Relaxed structures from a DFT study of these cases:
- the Σ9 (114)[1-10] symmetric tilt grain boundary in fcc Cu; pulled along its normal at 0 K with the lateral lattice held, 54-site bicrystal 2.5 Å across at its narrowest with boundaries 12 Å apart
- a perfect crystal of fcc Cu; pulled normal to (114) at 0 K with the lateral lattice held and no shear, in its smallest cell

They can include metastable forms, forms that only their symmetry keeps from distorting, and reference structures, such as a clean host or a free molecule. Many lattices were held, and may come from another functional. Learned potentials proposed many of the starting structures, and made any amorphous part.

A periodic cell (54 Cu atoms), relaxed in RPBE with the lattice held, which leaves a tensile stress of 5.1 GPa along z:
54
Lattice="2.6022 0 0 0 11.0402 0 0 0 24.3736" pbc="T T T"
Cu 0.646 8.266 0.024
Cu 0.646 4.844 0.647
Cu 0.646 0.625 1.105
Cu 1.947 6.867 1.689
Cu 1.947 9.513 2.156
Cu 0.648 2.871 2.264
Cu 0.647 5.228 3.192
Cu 1.948 0.896 3.362
Cu 0.646 7.712 3.812
Cu 1.948 3.383 4.451
Cu 0.647 10.08 4.601
Cu 1.948 5.887 5.335
Cu 0.647 1.479 5.579
Cu 1.948 8.276 6.097
Cu 0.647 4.034 6.615
Cu 1.949 10.665 6.858
Cu 0.647 6.473 7.593
Cu 1.948 2.129 7.743
Cu 0.648 8.841 8.382
Cu 1.948 4.617 8.832
Cu 0.648 0.284 9.002
Cu 0.645 2.642 9.93
Cu 1.949 7.039 10.039
Cu 1.948 9.687 10.504
Cu 0.648 4.887 11.089
Cu 0.647 0.669 11.546
Cu 1.948 2.774 12.209
Cu 0.647 8.287 12.169
Cu 1.949 6.183 12.836
Cu 1.948 10.402 13.287
Cu 0.647 4.164 13.881
Cu 0.646 1.517 14.337
Cu 1.947 8.161 14.449
Cu 1.948 5.803 15.381
Cu 0.646 10.137 15.546
Cu 1.949 3.319 16.001
Cu 0.646 7.65 16.638
Cu 1.947 0.952 16.786
Cu 0.647 5.145 17.523
Cu 1.947 9.555 17.765
Cu 0.647 2.757 18.284
Cu 1.948 6.999 18.802
Cu 0.644 0.368 19.044
Cu 1.948 4.562 19.781
Cu 0.646 8.904 19.929
Cu 1.948 2.193 20.567
Cu 0.647 6.417 21.021
Cu 1.946 10.749 21.186
Cu 1.949 8.393 22.118
Cu 0.645 3.997 22.228
Cu 0.646 1.348 22.687
Cu 1.946 6.15 23.281
Cu 1.947 10.37 23.731
Cu 1.947 2.738 24.358

A periodic cell (54 Cu atoms), relaxed in RPBE with the lattice held, which leaves a tensile stress of 8.0 GPa along z:
54
Lattice="2.6022 0 0 0 11.0402 0 0 0 25.0835" pbc="T T T"
Cu 0.651 8.27 0.009
Cu 0.65 4.903 0.678
Cu 0.65 0.624 1.161
Cu 1.951 6.924 1.767
Cu 0.652 2.896 2.305
Cu 1.951 9.534 2.251
Cu 0.65 5.255 3.274
Cu 1.952 0.92 3.469
Cu 0.649 7.733 3.942
Cu 1.952 3.39 4.551
Cu 0.65 10.107 4.771
Cu 1.951 5.881 5.468
Cu 0.651 1.497 5.759
Cu 1.953 8.277 6.272
Cu 0.65 4.015 6.784
Cu 1.953 10.672 7.075
Cu 0.65 6.446 7.772
Cu 1.952 2.122 7.992
Cu 0.653 8.82 8.602
Cu 1.951 4.593 9.072
Cu 0.652 0.258 9.271
Cu 0.65 2.617 10.237
Cu 1.952 7.019 10.29
Cu 1.952 9.629 10.779
Cu 0.65 4.892 11.379
Cu 0.65 0.611 11.868
Cu 0.651 8.277 12.532
Cu 1.951 2.755 12.553
Cu 1.951 6.132 13.216
Cu 1.951 10.411 13.705
Cu 0.65 4.11 14.305
Cu 0.65 1.498 14.795
Cu 1.95 8.137 14.848
Cu 1.95 5.777 15.813
Cu 0.65 10.114 16.013
Cu 1.952 3.298 16.48
Cu 0.649 7.643 17.092
Cu 1.952 0.925 17.315
Cu 0.65 5.151 18.008
Cu 1.95 9.534 18.301
Cu 0.65 2.754 18.812
Cu 1.951 7.016 19.325
Cu 0.65 0.358 19.619
Cu 1.952 4.583 20.309
Cu 0.65 8.908 20.534
Cu 1.95 2.21 21.145
Cu 0.65 6.434 21.612
Cu 1.951 10.771 21.815
Cu 0.651 4.009 22.827
Cu 1.952 8.411 22.779
Cu 0.65 1.4 23.323
Cu 1.95 6.133 23.917
Cu 1.951 10.415 24.412
Cu 1.951 2.76 25.073

A periodic cell (54 Cu atoms), relaxed in RPBE with the lattice held, which leaves a tensile stress of 9.9 GPa along z:
54
Lattice="2.6022 0 0 0 11.0402 0 0 0 25.7934" pbc="T T T"
Cu 0.651 5.29 0.803
Cu 0.65 0.807 1.098
Cu 1.951 7.316 1.987
Cu 0.65 3.159 2.263
Cu 1.952 9.887 2.559
Cu 0.649 5.539 3.401
Cu 1.951 1.241 3.546
Cu 0.65 8.041 4.163
Cu 1.951 3.649 4.617
Cu 0.65 10.442 4.988
Cu 1.951 6.155 5.624
Cu 0.65 1.794 5.941
Cu 1.951 8.589 6.484
Cu 0.65 4.26 6.918
Cu 1.951 10.983 7.363
Cu 0.65 6.741 7.917
Cu 1.951 2.371 8.243
Cu 0.65 9.144 8.862
Cu 1.951 4.856 9.203
Cu 0.65 0.508 9.682
Cu 1.951 7.335 10.314
Cu 0.651 2.918 10.485
Cu 1.951 9.821 11.273
Cu 0.649 5.355 11.474
Cu 0.65 0.917 12.38
Cu 1.951 3.264 12.686
Cu 0.65 7.93 12.739
Cu 1.95 5.744 13.697
Cu 1.951 10.234 14.002
Cu 0.65 3.716 14.881
Cu 1.953 7.874 15.158
Cu 0.65 1.145 15.469
Cu 1.952 5.492 16.296
Cu 0.651 9.789 16.446
Cu 1.951 2.993 17.059
Cu 0.651 7.382 17.514
Cu 1.952 0.59 17.891
Cu 0.65 4.879 18.52
Cu 1.952 9.239 18.839
Cu 0.65 2.445 19.383
Cu 1.951 6.773 19.816
Cu 0.651 0.051 20.26
Cu 1.951 4.294 20.815
Cu 0.65 8.661 21.143
Cu 1.952 1.891 21.758
Cu 0.65 6.179 22.103
Cu 1.952 10.526 22.579
Cu 0.651 3.698 23.21
Cu 1.951 8.115 23.385
Cu 0.651 1.214 24.166
Cu 1.952 5.678 24.375
Cu 1.951 10.12 25.277
Cu 1.951 3.104 25.635
Cu 0.65 7.775 25.588

A periodic cell (54 Cu atoms), relaxed in RPBE with the lattice held, which leaves a tensile stress of 12.2 GPa along z:
54
Lattice="2.6022 0 0 0 11.0402 0 0 0 26.5033" pbc="T T T"
Cu 0.646 5.305 0.82
Cu 0.647 0.78 1.14
Cu 1.946 7.349 2.03
Cu 0.65 3.167 2.314
Cu 1.947 9.918 2.748
Cu 0.645 5.559 3.472
Cu 1.951 1.278 3.672
Cu 0.644 8.053 4.272
Cu 1.946 3.674 4.742
Cu 0.648 10.467 5.161
Cu 1.946 6.162 5.752
Cu 0.646 1.824 6.127
Cu 1.947 8.599 6.652
Cu 0.644 4.278 7.114
Cu 1.947 10.999 7.569
Cu 0.646 6.742 8.102
Cu 1.945 2.391 8.487
Cu 0.647 9.142 9.078
Cu 1.946 4.873 9.464
Cu 0.645 0.51 9.925
Cu 1.948 7.343 10.567
Cu 0.645 2.93 10.777
Cu 1.947 9.812 11.556
Cu 0.645 5.376 11.794
Cu 0.645 0.897 12.646
Cu 1.946 3.27 13.018
Cu 0.646 7.931 13.089
Cu 1.944 5.732 14.073
Cu 1.946 10.26 14.392
Cu 0.644 3.69 15.282
Cu 1.96 7.872 15.566
Cu 0.642 1.121 16.005
Cu 1.945 5.479 16.724
Cu 0.657 9.76 16.926
Cu 1.943 2.986 17.526
Cu 0.647 7.365 17.996
Cu 1.952 0.572 18.415
Cu 0.644 4.878 19.005
Cu 1.951 9.213 19.379
Cu 0.647 2.442 19.905
Cu 1.947 6.762 20.366
Cu 0.649 0.039 20.821
Cu 1.946 4.298 21.357
Cu 0.647 8.648 21.739
Cu 1.949 1.896 22.329
Cu 0.645 6.166 22.716
Cu 1.95 10.53 23.178
Cu 0.648 3.695 23.817
Cu 1.947 8.109 24.03
Cu 0.647 1.225 24.811
Cu 1.948 5.661 25.045
Cu 1.948 10.14 25.902
Cu 1.949 3.106 26.341
Cu 0.646 7.766 26.271

A periodic cell (54 Cu atoms), relaxed in RPBE with the lattice held, which leaves a tensile stress of 13.9 GPa along z:
54
Lattice="2.6022 0 0 0 11.0402 0 0 0 27.2132" pbc="T T T"
Cu 0.642 5.304 0.841
Cu 0.645 0.756 1.174
Cu 1.946 7.35 2.082
Cu 0.664 3.158 2.379
Cu 1.945 9.928 2.932
Cu 0.645 5.558 3.556
Cu 1.964 1.296 3.81
Cu 0.644 8.045 4.39
Cu 1.949 3.682 4.878
Cu 0.654 10.472 5.336
Cu 1.946 6.157 5.892
Cu 0.65 1.839 6.313
Cu 1.952 8.591 6.828
Cu 0.646 4.281 7.311
Cu 1.952 11.003 7.774
Cu 0.648 6.734 8.297
Cu 1.948 2.403 8.729
Cu 0.651 9.137 9.297
Cu 1.948 4.88 9.724
Cu 0.648 0.509 10.165
Cu 1.951 7.339 10.816
Cu 0.647 2.94 11.068
Cu 1.949 9.799 11.829
Cu 0.648 5.396 12.114
Cu 0.648 0.882 12.904
Cu 1.948 3.285 13.349
Cu 0.647 7.941 13.455
Cu 1.947 5.732 14.448
Cu 1.948 10.276 14.779
Cu 0.647 3.686 15.688
Cu 1.95 7.876 15.988
Cu 0.644 1.108 16.54
Cu 1.948 5.477 17.163
Cu 0.648 9.739 17.418
Cu 1.947 2.99 17.997
Cu 0.647 7.352 18.486
Cu 1.946 0.563 18.941
Cu 0.647 4.878 19.5
Cu 1.949 9.197 19.921
Cu 0.643 2.443 20.434
Cu 1.949 6.754 20.918
Cu 0.647 0.031 21.382
Cu 1.945 4.301 21.903
Cu 0.649 8.633 22.336
Cu 1.941 1.899 22.905
Cu 0.645 6.154 23.33
Cu 1.955 10.527 23.774
Cu 0.64 3.696 24.425
Cu 1.945 8.095 24.675
Cu 0.65 1.236 25.436
Cu 1.943 5.64 25.72
Cu 1.947 10.154 26.511
Cu 0.644 7.751 26.955
Cu 1.951 3.097 27.056

A periodic cell (54 Cu atoms), relaxed in RPBE with the lattice held, which leaves a tensile stress of 14.5 GPa along z:
54
Lattice="2.6022 0 0 0 11.0402 0 0 0 27.5682" pbc="T T T"
Cu 0.64 5.294 0.848
Cu 0.639 0.744 1.23
Cu 1.94 7.335 2.11
Cu 0.655 3.151 2.422
Cu 1.938 9.922 3.024
Cu 0.637 5.549 3.604
Cu 1.954 1.296 3.88
Cu 0.637 8.03 4.452
Cu 1.94 3.679 4.95
Cu 0.645 10.466 5.422
Cu 1.939 6.147 5.966
Cu 0.641 1.837 6.405
Cu 1.943 8.584 6.917
Cu 0.638 4.276 7.41
Cu 1.943 11 7.876
Cu 0.639 6.724 8.396
Cu 1.94 2.4 8.848
Cu 0.644 9.13 9.406
Cu 1.94 4.874 9.849
Cu 0.641 0.505 10.282
Cu 1.944 7.328 10.926
Cu 0.639 2.941 11.213
Cu 1.943 9.788 11.948
Cu 0.642 5.404 12.273
Cu 0.641 0.868 13.029
Cu 1.942 3.292 13.514
Cu 0.642 7.953 13.646
Cu 1.944 5.734 14.633
Cu 1.943 10.265 14.967
Cu 0.644 3.694 15.894
Cu 1.948 7.88 16.206
Cu 0.643 1.109 16.807
Cu 1.947 5.481 17.387
Cu 0.648 9.733 17.664
Cu 1.945 2.999 18.236
Cu 0.647 7.35 18.733
Cu 1.946 0.564 19.201
Cu 0.644 4.882 19.749
Cu 1.948 9.192 20.189
Cu 0.644 2.445 20.698
Cu 1.947 6.755 21.192
Cu 0.647 0.03 21.657
Cu 1.945 4.307 22.177
Cu 0.647 8.63 22.633
Cu 1.944 1.901 23.188
Cu 0.643 6.155 23.633
Cu 1.95 10.525 24.066
Cu 0.642 3.704 24.706
Cu 1.945 8.09 24.997
Cu 0.646 1.245 25.725
Cu 1.943 5.626 26.055
Cu 1.944 10.167 26.812
Cu 0.642 7.738 27.296
Cu 1.945 3.073 27.436

A periodic cell (1 Cu atom), relaxed in r2SCAN with the lattice held, which leaves a tensile stress of 0.9 GPa along z:
1
Lattice="-2.5334 0 0 1.2667 -0.5971 -2.1112 1.2667 -1.7914 1.2667" pbc="T T T"
Cu 0 0 0

A periodic cell (1 Cu atom), relaxed in r2SCAN with the lattice held, which leaves a tensile stress of 6.6 GPa along z:
1
Lattice="-2.5334 0 0 1.2667 -0.5971 -2.1745 1.2667 -1.7914 1.3047" pbc="T T T"
Cu 0 0 0

A periodic cell (1 Cu atom), relaxed in r2SCAN with the lattice held, which leaves a tensile stress of 11.2 GPa along z:
1
Lattice="-2.5334 0 0 1.2667 -0.5971 -2.2379 1.2667 -1.7914 1.3427" pbc="T T T"
Cu 0 0 0

A periodic cell (1 Cu atom), relaxed in r2SCAN with the lattice held, which leaves a tensile stress of 15.0 GPa along z:
1
Lattice="-2.5334 0 0 1.2667 -0.5971 -2.3012 1.2667 -1.7914 1.3807" pbc="T T T"
Cu 0 0 0

A periodic cell (1 Cu atom), relaxed in r2SCAN with the lattice held, which leaves a tensile stress of 18.0 GPa along z:
1
Lattice="-2.5334 0 0 1.2667 -0.5971 -2.3645 1.2667 -1.7914 1.4187" pbc="T T T"
Cu 0 0 0

A periodic cell (1 Cu atom), relaxed in r2SCAN with the lattice held, which leaves a tensile stress of 20.3 GPa along z:
1
Lattice="-2.5334 0 0 1.2667 -0.5971 -2.4279 1.2667 -1.7914 1.4567" pbc="T T T"
Cu 0 0 0

A periodic cell (1 Cu atom), relaxed in r2SCAN with the lattice held, which leaves a tensile stress of 22.1 GPa along z:
1
Lattice="-2.5334 0 0 1.2667 -0.5971 -2.4912 1.2667 -1.7914 1.4947" pbc="T T T"
Cu 0 0 0

A periodic cell (1 Cu atom), relaxed in r2SCAN with the lattice held, which leaves a tensile stress of 23.4 GPa along z:
1
Lattice="-2.5334 0 0 1.2667 -0.5971 -2.5545 1.2667 -1.7914 1.5327" pbc="T T T"
Cu 0 0 0

A periodic cell (1 Cu atom), relaxed in r2SCAN with the lattice held, which leaves a tensile stress of 24.1 GPa along z:
1
Lattice="-2.5334 0 0 1.2667 -0.5971 -2.6179 1.2667 -1.7914 1.5707" pbc="T T T"
Cu 0 0 0

A periodic cell (1 Cu atom), relaxed in r2SCAN with the lattice held, which leaves a tensile stress of 24.5 GPa along z:
1
Lattice="-2.5334 0 0 1.2667 -0.5971 -2.6812 1.2667 -1.7914 1.6087" pbc="T T T"
Cu 0 0 0

A periodic cell (1 Cu atom), relaxed in r2SCAN with the lattice held, which leaves a tensile stress of 24.5 GPa along z:
1
Lattice="-2.5334 0 0 1.2667 -0.5971 -2.8079 1.2667 -1.7914 1.6847" pbc="T T T"
Cu 0 0 0

A periodic cell (1 Cu atom), relaxed in r2SCAN with the lattice held, which leaves a tensile stress of 24.4 GPa along z:
1
Lattice="-2.5334 0 0 1.2667 -0.5971 -2.8712 1.2667 -1.7914 1.7227" pbc="T T T"
Cu 0 0 0

A periodic cell (1 Cu atom), relaxed in r2SCAN with the lattice held, which leaves a tensile stress of 24.2 GPa along z:
1
Lattice="-2.5334 0 0 1.2667 -0.5971 -2.9346 1.2667 -1.7914 1.7607" pbc="T T T"
Cu 0 0 0

A periodic cell (1 Cu atom), relaxed in r2SCAN with the lattice held, which leaves a tensile stress of 24.5 GPa along z:
1
Lattice="-2.5334 0 0 1.2667 -0.5971 -2.7762 1.2667 -1.7914 1.6657" pbc="T T T"
Cu 0 0 0

A periodic cell (1 Cu atom), relaxed in r2SCAN with the lattice held, which leaves a tensile stress of 24.6 GPa along z:
1
Lattice="-2.5334 0 0 1.2667 -0.5971 -2.7604 1.2667 -1.7914 1.6562" pbc="T T T"
Cu 0 0 0

A periodic cell (1 Cu atom), relaxed in PBEsol with the lattice held, which leaves a tensile stress of 0.9 GPa along z:
1
Lattice="-2.5238 0 0 1.2619 -0.5949 -2.1032 1.2619 -1.7846 1.2619" pbc="T T T"
Cu 0 0 0

A periodic cell (1 Cu atom), relaxed in PBEsol with the lattice held, which leaves a tensile stress of 6.8 GPa along z:
1
Lattice="-2.5238 0 0 1.2619 -0.5949 -2.1663 1.2619 -1.7846 1.2998" pbc="T T T"
Cu 0 0 0

A periodic cell (1 Cu atom), relaxed in PBEsol with the lattice held, which leaves a tensile stress of 11.5 GPa along z:
1
Lattice="-2.5238 0 0 1.2619 -0.5949 -2.2294 1.2619 -1.7846 1.3376" pbc="T T T"
Cu 0 0 0

A periodic cell (1 Cu atom), relaxed in PBEsol with the lattice held, which leaves a tensile stress of 15.4 GPa along z:
1
Lattice="-2.5238 0 0 1.2619 -0.5949 -2.2925 1.2619 -1.7846 1.3755" pbc="T T T"
Cu 0 0 0

A periodic cell (1 Cu atom), relaxed in PBEsol with the lattice held, which leaves a tensile stress of 18.5 GPa along z:
1
Lattice="-2.5238 0 0 1.2619 -0.5949 -2.3556 1.2619 -1.7846 1.4133" pbc="T T T"
Cu 0 0 0

A periodic cell (1 Cu atom), relaxed in PBEsol with the lattice held, which leaves a tensile stress of 20.9 GPa along z:
1
Lattice="-2.5238 0 0 1.2619 -0.5949 -2.4187 1.2619 -1.7846 1.4512" pbc="T T T"
Cu 0 0 0

A periodic cell (1 Cu atom), relaxed in PBEsol with the lattice held, which leaves a tensile stress of 22.8 GPa along z:
1
Lattice="-2.5238 0 0 1.2619 -0.5949 -2.4818 1.2619 -1.7846 1.4891" pbc="T T T"
Cu 0 0 0

A periodic cell (1 Cu atom), relaxed in PBEsol with the lattice held, which leaves a tensile stress of 24.1 GPa along z:
1
Lattice="-2.5238 0 0 1.2619 -0.5949 -2.5449 1.2619 -1.7846 1.5269" pbc="T T T"
Cu 0 0 0

A periodic cell (1 Cu atom), relaxed in PBEsol with the lattice held, which leaves a tensile stress of 24.9 GPa along z:
1
Lattice="-2.5238 0 0 1.2619 -0.5949 -2.6079 1.2619 -1.7846 1.5648" pbc="T T T"
Cu 0 0 0

A periodic cell (1 Cu atom), relaxed in PBEsol with the lattice held, which leaves a tensile stress of 25.3 GPa along z:
1
Lattice="-2.5238 0 0 1.2619 -0.5949 -2.671 1.2619 -1.7846 1.6026" pbc="T T T"
Cu 0 0 0

A periodic cell (1 Cu atom), relaxed in PBEsol with the lattice held, which leaves a tensile stress of 25.5 GPa along z:
1
Lattice="-2.5238 0 0 1.2619 -0.5949 -2.7341 1.2619 -1.7846 1.6405" pbc="T T T"
Cu 0 0 0

A periodic cell (1 Cu atom), relaxed in PBEsol with the lattice held, which leaves a tensile stress of 25.5 GPa along z:
1
Lattice="-2.5238 0 0 1.2619 -0.5949 -2.8603 1.2619 -1.7846 1.7162" pbc="T T T"
Cu 0 0 0

A periodic cell (1 Cu atom), relaxed in PBEsol with the lattice held, which leaves a tensile stress of 25.3 GPa along z:
1
Lattice="-2.5238 0 0 1.2619 -0.5949 -2.9234 1.2619 -1.7846 1.7541" pbc="T T T"
Cu 0 0 0

A periodic cell (1 Cu atom), relaxed in PBEsol with the lattice held, which leaves a tensile stress of 25.0 GPa along z:
1
Lattice="-2.5238 0 0 1.2619 -0.5949 -2.9865 1.2619 -1.7846 1.7919" pbc="T T T"
Cu 0 0 0

A periodic cell (1 Cu atom), relaxed in PBEsol with the lattice held, which leaves a tensile stress of 25.5 GPa along z:
1
Lattice="-2.5238 0 0 1.2619 -0.5949 -2.813 1.2619 -1.7846 1.6878" pbc="T T T"
Cu 0 0 0

A periodic cell (1 Cu atom), relaxed in RPBE with the lattice held, which leaves a tensile stress of 0.9 GPa along z:
1
Lattice="-2.6022 0 0 1.3011 -0.6133 -2.1685 1.3011 -1.84 1.3011" pbc="T T T"
Cu 0 0 0

A periodic cell (1 Cu atom), relaxed in RPBE with the lattice held, which leaves a tensile stress of 5.2 GPa along z:
1
Lattice="-2.6022 0 0 1.3011 -0.6133 -2.2336 1.3011 -1.84 1.3401" pbc="T T T"
Cu 0 0 0

A periodic cell (1 Cu atom), relaxed in RPBE with the lattice held, which leaves a tensile stress of 8.7 GPa along z:
1
Lattice="-2.6022 0 0 1.3011 -0.6133 -2.2986 1.3011 -1.84 1.3792" pbc="T T T"
Cu 0 0 0

A periodic cell (1 Cu atom), relaxed in RPBE with the lattice held, which leaves a tensile stress of 11.6 GPa along z:
1
Lattice="-2.6022 0 0 1.3011 -0.6133 -2.3637 1.3011 -1.84 1.4182" pbc="T T T"
Cu 0 0 0

A periodic cell (1 Cu atom), relaxed in RPBE with the lattice held, which leaves a tensile stress of 13.8 GPa along z:
1
Lattice="-2.6022 0 0 1.3011 -0.6133 -2.4287 1.3011 -1.84 1.4572" pbc="T T T"
Cu 0 0 0

A periodic cell (1 Cu atom), relaxed in RPBE with the lattice held, which leaves a tensile stress of 15.6 GPa along z:
1
Lattice="-2.6022 0 0 1.3011 -0.6133 -2.4938 1.3011 -1.84 1.4963" pbc="T T T"
Cu 0 0 0

A periodic cell (1 Cu atom), relaxed in RPBE with the lattice held, which leaves a tensile stress of 17.0 GPa along z:
1
Lattice="-2.6022 0 0 1.3011 -0.6133 -2.5588 1.3011 -1.84 1.5353" pbc="T T T"
Cu 0 0 0

A periodic cell (1 Cu atom), relaxed in RPBE with the lattice held, which leaves a tensile stress of 17.9 GPa along z:
1
Lattice="-2.6022 0 0 1.3011 -0.6133 -2.6239 1.3011 -1.84 1.5743" pbc="T T T"
Cu 0 0 0

A periodic cell (1 Cu atom), relaxed in RPBE with the lattice held, which leaves a tensile stress of 18.4 GPa along z:
1
Lattice="-2.6022 0 0 1.3011 -0.6133 -2.6889 1.3011 -1.84 1.6134" pbc="T T T"
Cu 0 0 0

A periodic cell (1 Cu atom), relaxed in RPBE with the lattice held, which leaves a tensile stress of 18.7 GPa along z:
1
Lattice="-2.6022 0 0 1.3011 -0.6133 -2.754 1.3011 -1.84 1.6524" pbc="T T T"
Cu 0 0 0

A periodic cell (1 Cu atom), relaxed in RPBE with the lattice held, which leaves a tensile stress of 18.8 GPa along z:
1
Lattice="-2.6022 0 0 1.3011 -0.6133 -2.819 1.3011 -1.84 1.6914" pbc="T T T"
Cu 0 0 0

A periodic cell (1 Cu atom), relaxed in RPBE with the lattice held, which leaves a tensile stress of 18.7 GPa along z:
1
Lattice="-2.6022 0 0 1.3011 -0.6133 -2.8841 1.3011 -1.84 1.7305" pbc="T T T"
Cu 0 0 0

A periodic cell (1 Cu atom), relaxed in RPBE with the lattice held, which leaves a tensile stress of 18.7 GPa along z:
1
Lattice="-2.6022 0 0 1.3011 -0.6133 -2.9492 1.3011 -1.84 1.7695" pbc="T T T"
Cu 0 0 0

A periodic cell (1 Cu atom), relaxed in RPBE with the lattice held, which leaves a tensile stress of 18.5 GPa along z:
1
Lattice="-2.6022 0 0 1.3011 -0.6133 -3.0142 1.3011 -1.84 1.8085" pbc="T T T"
Cu 0 0 0

A periodic cell (1 Cu atom), relaxed in RPBE with the lattice held, which leaves a tensile stress of 18.8 GPa along z:
1
Lattice="-2.6022 0 0 1.3011 -0.6133 -2.8678 1.3011 -1.84 1.7207" pbc="T T T"
Cu 0 0 0
